{"formula": "Hacac(enol)/clean RuO2(110) adsorption system", "case": "coverage 0.85 per nm², reacted: split into C5H7O2 (on Ru) and H (on O), 1 O-H bond opened", "xc": "rev-vdW-DF2", "remark": "the same calculation in r2SCAN+rVV10 missed its lab check; other products may be lower", "reactive adsorption energy from the gas (negative if exothermic) [eV]": -2.46}
{"formula": "gas-phase dissociative electron attachment e⁻ + Rh(Me-amd)(C2H4) → Rh(Me-amd)⁻ + C2H4", "case": "Me-amd: N,N'-dimethylacetamidinato", "xc": "B2GP-PLYP-D3(BJ)//ωB97X-D3(BJ)", "remark": "not checked against measurements; a ground state's spin is unsure", "thermochemical threshold energy at 0 K [eV]": 1.88}
{"formula": "Pca2₁ Hf0.5Zr0.5O2 with Y on 6.25% and Ta on 6.25% of the cation sites", "case": "(001) film at 0% biaxial strain, one quasi-random Hf14Zr14Y2Ta2O64 cell, single domain, axis 1 the long one and 3 along the polarization as counted from fluorite", "xc": "r²SCAN", "remark": "not checked against measurements", "piezoelectric constant d33,f of a clamped film (along its normal) [pm/V]": -3.72}
{"formula": "zinc(II) oxide", "case": "Mo dopant on a Zn site, charge +4, no free-carrier scattering, 1e20 defects/cm³", "xc": "HSE06 (partly with r2SCAN force constants) + T-matrix and Boltzmann transport", "remark": "the same calculation in r2SCAN missed its lab check on dopants that give free carriers; the change in the bonds probably reaches beyond the atoms calculated; the longest shear waves are probably too slow; rough, as an atom is too loosely held to be harmonic", "mean phonon-defect scattering rate from the mass change alone (0.5 THz) [ns⁻¹]": 0.0024, "mean phonon-defect scattering rate from the mass change alone (1 THz) [ns⁻¹]": 0.039}
{"formula": "gaseous Sb(OMe)2", "case": "name: dimethoxoantimony", "xc": "binary-encounter-Bethe (BEB) theory on Hartree-Fock orbitals with an ωB97M-V threshold", "remark": "not checked against measurements", "total electron-impact ionization cross section at 8 eV [Å²]": 0.0609, "total electron-impact ionization cross section at 10 eV [Å²]": 0.415, "total electron-impact ionization cross section at 12 eV [Å²]": 0.800, "total electron-impact ionization cross section at 15 eV [Å²]": 1.98, "total electron-impact ionization cross section at 20 eV [Å²]": 4.42, "total electron-impact ionization cross section at 30 eV [Å²]": 8.34}
{"formula": "Mg/Hf co-substituted wurtzite AlN with cation-site fractions of 12.5% Mg and 12.5% Hf", "case": "stress-free, one quasi-random Al36Mg6Hf6N48 cell", "xc": "r2SCAN+rVV10", "mean Bader charge of Al [e]": 2.50, "mean Bader charge of Hf [e]": 2.33, "mean Bader charge of Mg [e]": 1.70, "mean Bader charge of N [e]": -2.37}
{"formula": "P21/c HfO2 with 6.25% of the cations replaced by Si", "case": "clamped to the polar phase's (111) plane at -2% biaxial strain, in its own lowest orientation, one quasi-random Hf30Si2O64 cell", "xc": "r2SCAN+rVV10", "remark": "not checked against measurements; the monoclinic phase is strongly distorted", "shortest edge of the pseudocubic cell [Å]": 4.990, "middle edge of the pseudocubic cell [Å]": 5.125, "longest edge of the pseudocubic cell [Å]": 5.343}
{"formula": "gallium(III) arsenide", "case": "Y dopant on a Ga site, neutral, 1e20 defects/cm³", "xc": "PBEsol (partly with r2SCAN force constants) + T-matrix and Boltzmann transport", "remark": "the same calculation in r2SCAN missed its lab check; from a small supercell, whose images affect the defect strongly", "mean phonon-defect scattering rate from the mass change alone (0.5 THz) [ns⁻¹]": 0.0011, "mean phonon-defect scattering rate from the mass change alone (1 THz) [ns⁻¹]": 0.024, "mean phonon-defect scattering rate from the mass change alone (1.5 THz) [ns⁻¹]": 0.28, "mean phonon-defect scattering rate from the mass change alone (2 THz) [ns⁻¹]": 2.4, "mean phonon-defect scattering rate from the mass change alone (3 THz) [ns⁻¹]": 2.5, "mean phonon-defect scattering rate from the mass change alone (4 THz) [ns⁻¹]": 0.56}
{"formula": "non-crystalline Al2O3 layer over a non-crystalline InGaZnO4 underlayer", "case": "In atom (bonded to 3 O at 2.11 to 2.31 Å and 1 Al at 2.87 Å; 2.0 Å from the defect's centre; 0.9 Å into the amorphous InGaZnO4 from the interface) at an O vacancy (charge 0; 0.4 Å into the amorphous Al2O3 from the interface) in a stack", "xc": "r2SCAN ΔSCF on HSE06 geometries", "remark": "atoms' shifts narrowly missed their lab check; one small model of the interface; includes a wider rearrangement of the stack", "core-level In 3d binding-energy shift (relative to the same atom without the defect) [eV]": -0.86}
{"formula": "amorphous TiO2 with 4.1 OH per 100 Å² of surface", "case": "reaction MoCl5 → MoCl4* + Cl* at a full inhibitor layer of 3-hexyne (bound by hexyne + H* → C6H11*; 2.7 per nm²), less one molecule per cell,, 1.46 nm² cell", "xc": "r2SCAN+rVV10", "remark": "an unconfirmed saddle; one patch of a glass that a learned potential made", "Bader charge of the reacting O atom at the transition state [e]": -1.10, "Bader charge of the reacting Ti atom at the transition state [e]": 2.26, "Bader charge of the reacting Mo atom at the transition state [e]": 2.21, "Bader charge of the reacting Cl atom at the transition state [e]": -0.63}
{"formula": "0.25 ML O(hcp)/Ru(0001)-(2×2)", "case": "surface O atom (bonded to 3 Ru, and to Al of the adsorbate; 0.2 Å above the adsorbate-free surface's top heavy atom) beside intact adsorbed AlHMe2, coverage 0.99 per nm²", "xc": "RPBE ΔSCF on r2SCAN+rVV10 geometries", "remark": "its lab check passed, but had no case like this; partly dissociated, with a bond stretched by over 18%; at best metastable, as a reacted form is lower", "core-level O 1s binding energy (from the Fermi level, calibrated to one measured line) [eV]": 530.54}
{"formula": "gaseous dimethyl ether (Me2O)", "case": "C atom (bonded to 3 H and O; one of 2 alike), isolated molecule", "xc": "RPBE ΔSCF on r2SCAN+rVV10 geometries", "core-level C 1s binding energy (from the vacuum level, calibrated to one measured line) [eV]": 292.17, "core-level C 1s binding-energy shift (relative to C bonded to 4 H in gaseous CH4) [eV]": 1.33}
{"formula": "isolated slab with 4 metal-atom layers built from bulk P42/nmc ZrO2 in the (110) orientation", "case": "indexed on a 3.6 × 3.6 × 5.2 Å cell, with 2 × (O replaced by 2 F) on each face per 26 Å² cell", "xc": "one-shot HSE06 on r2SCAN+rVV10 orbitals and geometries", "remark": "not checked against measurements; the film left that phase as it relaxed, and what it became depends on the search", "excess energy per surface area (mean of both faces, relative to the crystal and free HF and H2O at 0 K) [J/m²]": -1.552, "energy relative to the bulk monoclinic (P21/c) phase and free HF and H2O at 0 K [meV per cation]": -544.2}
{"formula": "low-density amorphous InGaZnO4 (4.75 g/cm³)", "case": "In atom (with a share of the trapped electrons; neighbours O at 2.24, 2.25, 2.44 and 2.63 Å; nearest metal Ga at 3.15 Å; 3.74 Å from the defect) at an O vacancy holding one H (charge -1; as H on metal; the missing O was bonded to 2 In and 1 Ga; nearest metals Ga at 1.7 Å, In at 2.6 Å, Ga at 3.2 Å, Zn at 3.3 Å and In at 3.5 Å)", "xc": "LAK ΔSCF on r2SCAN geometries", "remark": "not checked against measurements; a learned potential made the glass; it may ionize in a larger cell; metals trap two of the electrons, and in HSE06 such forms are almost never as stable as charge +1; without the cell's charged background, about 0.2 eV higher per unit of positive charge", "core-level In 3d binding-energy shift (relative to its element's mean in the defect-free film) [eV]": -1.20}
{"formula": "organosilicate glass (SiCOH) with 25% of its bridges as Si-CH2-Si (Si32C16O48H32 model)", "case": "one Xe atom, at one cell's lowest site, centred 3.44 Å from the nearest atom of the undisturbed glass, closest contact Xe to H 3.46 Å", "xc": "rev-vdW-DF2 on r2SCAN+rVV10 geometries", "remark": "not checked against measurements; the glass is a bond-switching model", "solution energy (from the free gas, negative if bound) [eV]": -0.38}
{"formula": "Si-terminated NbSi2(10-12) with an adsorbed H atom", "xc": "rev-vdW-DF2", "remark": "this method missed its lab check", "formation energy (against H2(g)) [eV]": -0.45}
{"formula": "elemental silicon", "sg": "Fd-3m", "case": "Si-site Pt at a full 60° dislocation, Burgers vector 1/2⟨110⟩, line along ⟨110⟩, glide plane (111), core structure: glide set, with a 5/7 ring and its core atoms paired along the line, one defect per 15.4 Å of line", "xc": "r²SCAN", "distance from Pt to its nearest atom (at the core, charge 0) [Å]": 2.31, "Löwdin charge of Pt (at the core, charge 0) [e]": 0.32, "distance of its best site from the core's centre (charge 0) [Å]": 2.6, "excess Voronoi volume of its best site in the clean core (charge 0) [%]": -0.3}
{"formula": "Zr_Mo with an adjacent S vacancy in freestanding single-layer 2H-MoS2", "xc": "HSE", "most stable charge with Fermi level in mid gap [e]": -1, "highest stable charge [e]": 0.00, "lowest stable charge [e]": -2}
{"formula": "gas-phase DEA pathway of Nb(SiH3)F4 with NbF4⁻ as the ionic fragment and SiH3 as the neutral fragment", "xc": "r2SCAN-D4//ωB97X-D3(BJ)", "remark": "not checked against measurements", "thermochemical threshold energy at 0 K [eV]": 0.47}
{"formula": "rutile TiO2 supercell (8 formula units) containing 1 interstitial Li plus 1 Ga substituting for Ti", "case": "lowest arrangement found, stress-free, space group P-1, the ideal rutile cell's axes a ≤ b, single domain at 0 K and fixed strain", "xc": "LDA", "remark": "the same calculation in r2SCAN+rVV10 missed its lab check; functionals disagree over twofold along one direction; undoped rutile TiO2 comes out much too soft", "mean static permittivity": 106, "static permittivity along a": 83.3, "static permittivity along b": 124, "static permittivity along c": 110}
{"formula": "a-In–Ga–Zn–O with cation ratio In:Ga:Zn = 1:4:1", "case": "O atom (bonded to 3 Ga at 1.86 to 2.02 Å), defect-free, quenched sample 1", "xc": "HSE06 on r2SCAN geometries", "remark": "such values missed their lab check; a learned potential made the glass", "quadrupole coupling C_Q of ¹⁷O [MHz]": 4.98}
{"formula": "Al at an Zr site in a-Ru50Zr50", "case": "mean over sites", "xc": "PBEsol on r2SCAN geometries", "remark": "the same calculation in r2SCAN missed its lab check; a learned potential made the glass; only 1 site gave a value; sites were chosen for an easy hop of the host's atom", "activation energy of the vacancy hop relative to Zr's own (barrier difference less binding) [eV]": -0.03}
{"formula": "a-In-Zn-O (cation ratio In:Zn = 1:1)", "case": "O atom (bonded to 2 In and 2 Zn; 2.63 Å from the defect) at an O vacancy holding two H (charge 0; as two H on metals; the missing O was bonded to 4 In; nearest metals In at 2.1 Å, In at 2.2 Å, In at 2.2 Å, In at 2.3 Å and Zn at 3.5 Å)", "xc": "LAK on r2SCAN geometries", "remark": "such values missed their lab check; a learned potential made the glass", "quadrupole coupling C_Q of ¹⁷O [MHz]": -1.55}
{"formula": "Si–N bond cleavage by H3PO4 together with H3O⁺ in the silicon nitride cluster model SiF3-NHSiH3 in aqueous solution", "case": "3 further explicit waters, etchant at 1 mol/L, its parts already together, associative path", "xc": "ωB97M-V/SMD//B3LYP-D4", "remark": "this method missed its lab check; ωB97M-V's Si-N barriers are far below those from measured etch rates", "gas-phase electronic part of the Gibbs energy barrier at 25 °C [kJ/mol]": 157.8, "continuum solvation part of the Gibbs energy barrier at 25 °C [kJ/mol]": -90.3, "zero-point part of the Gibbs energy barrier at 25 °C [kJ/mol]": -9.0, "thermal enthalpy part of the Gibbs energy barrier at 25 °C [kJ/mol]": 3.4, "entropic (-TΔS) part of the Gibbs energy barrier at 25 °C [kJ/mol]": -8.1}
{"formula": "Ga vacancy with 3 added H near the amorphous Al2O3/amorphous InGa3Zn2O8 interface", "case": "2.2 Å into the amorphous InGa3Zn2O8 from interface 1", "xc": "r²SCAN", "remark": "one site in one model; the glass itself may hold the carrier; includes a wider rearrangement of the stack; the same calculation in HSE06 missed its lab check", "transition level above valence band of amorphous InGa3Zn2O8 (+3/+2) [eV]": 0.08, "transition level above valence band of amorphous InGa3Zn2O8 (+2/0) [eV]": 0.13}
{"formula": "alpha-AlF3(11-20)", "case": "reaction Al(hfac)2* + F* → Al vacancy + AlF(hfac)2(g) at a top Al atom (originally bonded to 5 F), 1.39 nm² cell", "xc": "RPBE//r2SCAN+rVV10", "remark": "not checked against measurements; a state may be metastable", "desorption energy of the etch product [eV]": 0.81}
{"formula": "zinc-blende GeSi", "case": "Ca dopant on a Ge site, ordered model, charge -2, Ca relaxed off the site, no free-carrier scattering, 1e20 defects/cm³", "xc": "r2SCAN + T-matrix and Boltzmann transport", "remark": "this method missed its lab check on dopants that give free carriers; the real, disordered material conducts heat much less well; rough, as an atom is too loosely held to be harmonic", "lattice thermal conductivity at 300 K (with only the defect's mass change) [W/(m K)]": 102, "lattice thermal conductivity at 300 K (with only the defect's force-constant change) [W/(m K)]": 28.0}
{"formula": "Si(OSiH3)2Cl-OSiH3 dissolved in water", "case": "before any attack on the bond shown by the dash", "xc": "B3LYP-D4/C-PCM", "Si-O distance (bond to the leaving group) [Å]": 1.606}
{"formula": "GeMe4 adsorbed on bare Cu(111)", "case": "coverage 1.14 per nm², intact", "xc": "r2SCAN+rVV10", "deformation energy of the surface [eV]": 0.00, "deformation energy of the adsorbate [eV]": 0.01, "interaction energy of the deformed adsorbate and surface [eV]": -0.47, "nonlocal dispersion term of the adsorption energy [eV]": -0.37}
{"formula": "the gas-phase reaction Al(N(CH3)2)(C2H5)2 → AlH(N(CH3)2)(C2H5) + C2H4", "xc": "ωB97M(2)//PBE0-D3(BJ)", "remark": "the same calculation in ωB97M-V missed its lab check", "reaction enthalpy at 298 K [kJ/mol]": 116.5}
{"formula": "adsorbed acacH on Mo(110)", "case": "Hacac: acetylacetone (enol)", "xc": "RPBE//rev-vdW-DF2", "remark": "the same calculation in rev-vdW-DF2 missed its lab check", "adsorption energy (negative if bound) [eV]": -0.62, "formation energy (against CH4(g), H2O(g) and H2(g)) [eV]": 5.49}
{"formula": "free pair of neutral lithium and krypton atoms", "case": "lowest electronic state found, relative to the separate atoms", "xc": "scalar-relativistic ωB97M-V", "remark": "not checked against measurements", "interaction energy (2.4 Å apart) [eV]": 0.321, "interaction energy (2.6 Å apart) [eV]": 0.219, "interaction energy (2.8 Å apart) [eV]": 0.157, "interaction energy (3 Å apart) [eV]": 0.115, "interaction energy (3.25 Å apart) [eV]": 0.079}